Simulation summary

crystal, space group, theory, shear modulus μ [GPa], tensile modulus [GPa], lateral contraction ratio ν, crystal density [g cm⁻³], bulk modulus of elasticity [GPa], universal anisotropy
ScZr₂P₂, P4/mbm, r²SCAN, 91.8, 224, 0.22, 5.36, 131, 0.05